DFT results

[PBE] L12 FeNi3 [Pm-3m]: density = 8.65 g/cm³, energy relative to competing phases = -56 meV/atom, cohesive energy of the solid = 4.89 eV/atom, DOS at the Fermi level = 0.80 per eV per atom
[r2SCAN+rVV10] KPdZr2Te6 [R-3]: density = 5.16 g/cm³, cohesive energy of the solid = 4.06 eV/atom, DOS at the Fermi level = 0.494 per eV per atom